DFT results

At the DFT (r2SCAN) level, InNbO4 (space group Pnc2) shows a magnetic moment of 0.00 μ_B/atom.
At the HSEsol level, SrMgZnN2 (space group P-3m1) shows a magnetic moment of 0.00 μ_B/atom.
At the DFT (r2SCAN) level, orthorhombic AuTaS$_{3}$ (space group Cmcm, #63) shows a magnetic moment of 0.00 μ_B/atom.
According to r²SCAN+rVV10, tetragonal K$_{2}$GdF$_{5}$ (space group I4mm, #107) has a magnetic moment of 0.88 μ_B/atom.
According to DFT (r2SCAN), trigonal Mg$_{3}$Bi$_{2}$ has a magnetic moment of 0.00 μ_B/atom.
According to DFT (PBE), Ta6CoGe2 (space group P-62m) has a magnetic moment of 0.00 μ_B/atom.
According to r²SCAN+rVV10, trigonal V$_{14}$Se$_{3}$S$_{25}$ (space group P3, #143) (remark: the magnetic order is undecided) has a magnetic moment of 0.00 μ_B/atom.
According to DFT (r2SCAN), Sc2Bi (space group I4/mmm) has a magnetic moment of 0.56 μ_B/atom.
At the DFT (r2SCAN) level, tetragonal SrHg$_{2}$ (space group I4/mmm, #139) shows a magnetic moment of 0.00 μ_B/atom.
At the DFT (r2SCAN) level, SrGe2 (space group Cmmm) shows a magnetic moment of 0.00 μ_B/atom.
According to r²SCAN+rVV10, monoclinic NaLi$_{2}$DyI$_{6}$ (space group C2, #5) (remark: 4f moments left out) has a magnetic moment of 0.00 μ_B/atom.
At the r²SCANh level, hexagonal Mg$_{3}$BN$_{3}$ shows a magnetic moment of 0.00 μ_B/atom.
At the r²SCAN+rVV10 level, tetragonal MnThO (space group P4/nmm, #129) shows a magnetic moment of 0.00 μ_B/atom.
According to r²SCAN+rVV10, orthorhombic Ba$_{2}$MoO$_{5}$ (space group Pnma, #62) has a magnetic moment of 0.00 μ_B/atom.
At the DFT (r2SCAN) level, hexagonal BaPa$_{2}$O$_{6}$ (space group P$\bar{6}$2m, #189) shows a magnetic moment of 0.00 μ_B/atom.
At the PBE+U level, monoclinic LiFeP$_{2}$O$_{7}$ (space group C2, #5) shows a magnetic moment of 0.00 μ_B/atom.
At the DFT (PBE) level, TlBiTe2 (space group R-3m) shows a magnetic moment of 0.00 μ_B/atom.
At the r²SCAN+rVV10 level, rhombohedral ThTeSe (space group R$\bar{3}$m, #166) shows a magnetic moment of 0.00 μ_B/atom.
At the DFT (PBE) level, hexagonal SnS$_{2}$ (space group P6$_{3}$mc, #186) shows a magnetic moment of 0.00 μ_B/atom.
At the DFT (r2SCAN) level, monoclinic TaNb$_{2}$Os$_{4}$Ir (space group P2/m, #10) shows a magnetic moment of 0.00 μ_B/atom.
At the DFT (r2SCAN) level, orthorhombic SrCaMgIn$_{7}$ (space group Pmm2, #25) shows a magnetic moment of 0.00 μ_B/atom.
At the DFT (r2SCAN) level, orthorhombic B$_{3}$AsO$_{6}$ (space group Pnn2, #34) shows a magnetic moment of 0.00 μ_B/atom.
According to r²SCAN+U+rVV10, hexagonal CsNiBr$_{3}$ (space group P6$_{3}$/mmc, #194) has a magnetic moment of 0.00 μ_B/atom.
According to HSEsol, rhombohedral ZnAl$_{2}$S$_{4}$ (space group R3m, #160) has a magnetic moment of 0.00 μ_B/atom.
At the DFT (r2SCAN) level, tetragonal Cs$_{4}$Fe$_{3}$RuO$_{8}$ (space group P$\bar{4}$, #81) shows a magnetic moment of 0.00 μ_B/atom.
At the HSEsol level, rock-salt AgBr (space group Fm-3m) shows a magnetic moment of 0.00 μ_B/atom.
According to r²SCAN+rVV10, CdAsBr2 (space group P-3m1) has a magnetic moment of 0.00 μ_B/atom.
According to r²SCAN+rVV10, rhombohedral Sr$_{2}$PbI$_{6}$ (space group R$\bar{3}$m, #166) has a magnetic moment of 0.00 μ_B/atom.
According to r²SCAN+U, MnFeF5 (space group C2221) has a magnetic moment of 0.00 μ_B/atom.
According to DFT (r2SCAN), tetragonal BeNb$_{2}$N$_{4}$ (space group I$\bar{4}$, #82) has a magnetic moment of 0.00 μ_B/atom.
At the r²SCANh level, trigonal SrCaCdP$_{2}$ (space group P3m1, #156) shows a magnetic moment of 0.00 μ_B/atom.
According to HSEsol, hexagonal BaTaSe$_{3}$ (space group P6$_{3}$/mmc, #194) has a magnetic moment of 0.00 μ_B/atom.